DFT results

formula; space group; method; surface energy per unit area [J/m²]
(211)-oriented W2La2O9 surface; I213, cubic; DFT-r2SCAN; 0.75